DFT results

dangling orbital on arsenic back-bonded to one In and two Ga atoms close to where Al2O3 meets the In0.5Ga0.5As(110) surface, 1.1 Å into the In0.5Ga0.5As from interface 2, the lower (110) face of In0.5Ga0.5As against Al2O3, total charge -1, reaction: As-H + H in a bond of the channel → bare As + H2 | HSE06 + transition-state theory with a kT/h prefactor (remark: one path at one site in one model; the bonds that change differ from those named; the reactants have a lower arrangement; not checked against measurements) | log10(k_forward [s⁻¹]), ZPE included, at 125 °C: 6.9 | log10(k_forward [s⁻¹]), ZPE included, at 400 °C: 9.6
H abstraction from (CH3)2NNH2* to give CH3N(CH2)NH2* and H* on Mo(110) bearing 1.7 PhEt per nm², 1.75 nm² cell, PhEt: ethylbenzene | harmonic transition-state theory on RPBE//rev-vdW-DF2 (remark: the search may have missed a lower arrangement of the layer; may be too fast, as any rise to the separated fragments isn't counted; the reactant is unbound in this method, so this means little) | 200 °C forward rate constant, log10(k/s⁻¹): 9.3 | 300 °C forward rate constant, log10(k/s⁻¹): 9.9 | 400 °C forward rate constant, log10(k/s⁻¹): 10.3
otherwise bare GaAs(110), reaction H* + H* → H2(g) (recombinative desorption) at two top atoms that face each other across a trough (Ga-H and As-H), surface cell area 1.35 nm² | rev-vdW-DF2//r2SCAN+rVV10 (remark: not checked against measurements) | ΔE_rxn (separated products): -0.32 eV | ΔE(ads. products), pre-desorption reaction energy: -0.38 eV | product desorption energy: 0.06 eV
Pd2Si (No. 189), interstitial Na diffusion | optB86b-vdW on r2SCAN geometries (remark: not checked against measurements) | energy barrier for migration parallel to [001]: 2.50 eV | solution energy at the highest saddle point, relative to bulk Na: 3.76 eV
a free-standing (100) film of 6 cation layers cut from non-polar orthorhombic (Pbcn) ZrO2, indexed on a 5.0 × 5.6 × 5.2 Å cell, with 1 × (O replaced by 2 F) on each face per 29 Å² cell | HSE06 on r2SCAN+rVV10 geometries (remark: not checked against measurements; the Pbcn crystal isn't quite a minimum) | surface energy (mean of both faces, relative to the crystal and free HF and H2O at 0 K): 0.42 J/m2 | energy with respect to the bulk monoclinic (P21/c) phase and isolated HF and H2O molecules at 0 K: 238.5 meV per cation | size of the vacuum-level shift from one face to the other: 0.02 eV
amorphous multicomponent oxide with In, Ga and Zn cations in a mole ratio of 1:4:1, Zn atom (bonded to 3 O and 1 H; to 4 O without the defect; 1.73 Å from the defect) at an O vacancy holding two H (charge 0; as two H on metals; the missing O was bonded to 1 In, 1 Ga and 2 Zn; nearest metals Zn at 1.9 Å, Zn at 2.0 Å, In at 2.2 Å, Ga at 2.3 Å and Ga at 3.6 Å) | HSE06 on r2SCAN geometries (remark: such values missed their lab check; a learned potential made the glass; includes a lasting rearrangement of the glass) | zinc-67 quadrupolar coupling C_Q: -19.4 MHz
H atom elimination from SbH2(NiPr2) upon gas-phase electron capture to leave the SbH(NiPr2)⁻ anion | B2GP-PLYP-D3(BJ)//ωB97X-D3(BJ) (remark: not checked against measurements) | 0 K thermochemical limit for the reaction: 1.47 eV
rhombohedral YOF (No. 166), Pt_Y, Δμ_i = 0 for all elements, relative to the elemental phases | HSE06 hybrid DFT (remark: a hybrid suits this metal reservoir poorly; not checked against measurements) | E_form (E_F at midgap): 9.53 eV | q minimizing the formation energy E_f(q) at E_F = E_g/2 above the VBM: -1 e | formation energy in the +3 charge state with the Fermi level at the valence band maximum: 7.49 eV | formation energy in the +2 charge state with the Fermi level at the valence band maximum: 7.99 eV | formation energy in the +1 charge state with the Fermi level at the valence band maximum: 9.30 eV | formation energy in the 0 charge state with the Fermi level at the valence band maximum: 10.88 eV
oxidative addition of H2S to Ir(acac)(CO)2 to form IrH(acac)(SH)(CO)2 in the gas phase, acac: acetylacetonate | ωB97X-D3(BJ) | sulfur–hydrogen distance across the broken bond in the product: 2.75 angstrom | MBO of the broken S–H bond in the product: 0.04 | length of the newly formed Ir–S bond in the product: 2.36 angstrom | Mayer bond order between the newly bonded Ir and S atoms in the product: 0.85 | length of the newly formed Ir–H bond in the product: 1.57 angstrom | Mayer bond order between the newly bonded Ir and H atoms in the product: 0.86
polar orthorhombic (Pca21) HfO2 with La on 3.12% of the cation sites and P on 3.12% of the cation sites, unstressed, disorder represented by a single Hf30LaPO64 quasirandom cell | DFT-LDA (remark: not checked against measurements) | K_VRH: 217 GPa | Hill average of the shear modulus, μ_H: 105 GPa
oxygen vacancy in amorphous In–Zn–O (In:Zn = 2:1) | HISS (remark: a learned potential made the glass; not checked against measurements) | inter-site standard deviation of the lowest single-step vacancy migration energy, charge +2: 0.32 eV
polar-oriented GaN with SiO2 overlayers, N atom (bonded to 1 Si at 1.70 Å and 3 Ga at 2.03 to 2.08 Å; bonded to the added Si; 1.3 Å into the GaN from the interface at the Ga face (0001) of GaN) at a Ga dangling bond (backed by three N) with Si in place of the Ga (charge +2; 1.3 Å into the GaN from the interface at the Ga face (0001) of GaN) in a stack | r2SCAN ΔSCF on HSE06 geometries (remark: atoms' shifts narrowly missed their lab check; one small model of the interface) | ΔE_B(N 1s) with respect to the mean E_B inside the GaN without the defect: 1.42 eV